Crystal  Space group  Theory  Result  experiment
Ba2Sn  Pnma, orthorhombic  r2SCAN  bulk modulus K 22 GPa  -
SmCuW2O8  P-1, triclinic  r2SCAN  5d-projected electron count per Sm site in the occupied bands 1.1; Sm 5d-band center vs. VBM (occupied states) -5.45 eV; 3d-projected electron count per Cu site in the occupied bands 9.7; Cu 3d-band center vs. VBM (occupied states) -0.85 eV; 5d-projected electron count per W site in the occupied bands 3.1; W 5d-band center vs. VBM (occupied states) -6.40 eV  -
In2GaBi  P4/mmm  r²SCAN+rVV10  plasma energy 8.44 eV; rms Fermi velocity ⟨v_F²⟩^(1/2) 12.7 ×10⁵ m/s; ρ·λ 9.42 ×10⁻¹⁶ Ω m²; smallest principal plasma frequency 7.47 eV; largest principal plasma frequency 8.89 eV; ρλ product along the best axis 8.39 ×10⁻¹⁶ Ω m²  -
WCrCo2  P4/mmm, tetragonal  r2SCAN  R(450 nm) 62 %; R(550 nm) 65 %; R(633 nm) 64 %; R(650 nm) 64 %  -
YMgRh4In2  P4/mmm, tetragonal  r2SCAN  electronic density of states at the Fermi level N(E_F) 0.23 per eV per atom  -
CsAgThS3  Cmcm, orthorhombic  r²SCAN+SOC  valence-band spin splitting Δ_v 0.00 meV; spin-splitting coefficient α_VB 0.00 eV Å; conduction-band spin splitting 0.00 meV; conduction-band spin-splitting coefficient α 0.00 eV Å  -
Sc3MgIr4  R-3m  r2SCAN  plasma energy 6.14 eV; rms Fermi velocity ⟨v_F²⟩^(1/2) 8.20 ×10⁵ m/s; ρ·λ 11.2 ×10⁻¹⁶ Ω m²; smallest principal plasma frequency 6.08 eV; largest principal plasma frequency 6.27 eV; ρλ product along the best axis 10.8 ×10⁻¹⁶ Ω m²  -
SrAg2PbCl8  P-1, triclinic  r²SCAN+rVV10  formation energy from the elements -1.34 eV per atom  -
TbTmS4  Cm, monoclinic  r2SCAN  m_e* 0.44 m_e  -
Zr-umbite (K2ZrSi3O9·H2O)  -  r²SCAN shifted to the HSE06 gap  long-wavelength refractive index 1.59; high-frequency dielectric constant 2.52; refractive index at 589 nm 1.60; double refraction at long wavelengths 0.015; birefringence Δn at 589 nm 0.016; Abbe number V_d 60  refractive index = 1.619 (umbite, single crystal, at 589 nm, greatest principal value)
K2Rh2NpS6  C2/m, monoclinic  r2SCAN  main component V_zz of the EFG tensor at K -3.34 ×10²¹ V/m²; η of the EFG at K 0.20; abs(C_Q) for K 4.88 MHz; frequency of the uppermost K NQR line 2.45 MHz; main component V_zz of the EFG tensor at Rh -0.73 ×10²¹ V/m²; η of the EFG at Rh 0.42  -
Cu3TaTe2S2  Cmm2, orthorhombic  HSE06  calculated E_gap 1.94 eV  -